Calculated properties

crystal & case & theory & remark & lower bound on log10 of the ratio of uptake rates, Pt(111) to SiO$_2$, at 150 °C & lower bound on log10 of the ratio of uptake rates, Pt(111) to SiO$_2$, at 250 °C & upper limit of log10 of the uptake rate on Pt(111) over that on SiO$_2$ at 150 °C & upper limit of log10 of the uptake rate on Pt(111) over that on SiO$_2$ at 250 °C \\
\hline
clean Pt(111) compared with amorphous SiO$_2$ with an OH density of 4.1 nm⁻² & initial uptake of HfCl4 after the inhibitor acetic acid (100 Pa; a full layer wherever it stays), 10 Pa precursor partial pressure & transition-state theory on r2SCAN+rVV10 (no better than guessing on published processes) & this method missed its lab check on sticking probabilities; first steps on ideal surfaces, not a film's selectivity; one patch of a glass that a learned potential made; the limits are for a further step that takes 1 s or no time; the slab has a lower form; this approach missed its lab check on selectivity; uptake on Pt(111) is rough; uptake on SiO2 may be too low & 0.0 & 1.0 & 2.5 & 2.9 \\